the reaction Si(CH3)3(OH)* → Si(CH3)3* + OH* on W(110) by rev-vdW-DF2 → Si-O distance in the transition state (breaking bond) 1.85 Å, magnitude of the transition state's imaginary frequency (rigid slab) 126 cm-1, net Bader charge on the adsorbate in the transition state -0.23 e, zero-point correction to the forward barrier -0.03 eV